First-principles data

At the TASK level, a sheet of SbP in R3m (1 layer) shows a calculated minimum direct band gap of 2.829 eV.